Simulation summary

According to HSE06, Br on O's site in monoclinic HfO2 [P21/c] (charge +2, spin 1/2, on the O site with 3 Hf at a mean 2.08 Å, about C1 symmetry, nucleus: Br with 2 O at 2.34 to 2.55 Å and 4 Hf at 2.52 to 3.00 Å, part of the defect, 2.34 Å from the atom with the most spin) (remark: this charge is never the stable one; the isotropic part lacks core polarization) has a principal ⁷⁹Br hyperfine value (smallest in size) of -106 MHz, a principal ⁷⁹Br hyperfine value (middle in size) of -107 MHz and a principal ⁷⁹Br hyperfine value (largest in size) of 794 MHz.